DFT results

| Formula | Space group | Case | Functional | Result |
|---|---|---|---|---|
| VNO2F6 | #65 | P = 2 GPa | HSE06+D3 | unit cell dimension a 6.591 Å; lattice constant b 6.673 Å; cell parameter along the c axis 5.391 Å; ρ 2.954 g cm⁻³; avg. NN distance r_NN 1.575 Å; minimum first-shell distance around N 1.120 Å |
| Cu2SiS2Te | Imm2 | - | r2SCAN | cell volume per atom 20.1 A^3/atom |
| Sc8Ru2ZnHg | I4/mmm | - | BEEF-vdW | density of states within about 0.4 eV of the Fermi energy 1.062 states/eV per atom; spin polarization near E_F 15.06 %; largest local spin magnetic moment μ_spin 0.235 μB |
| CsAuSe2 | P4/mbm | at 1 GPa | HSE06 | effective mass of electrons 0.51 m_e |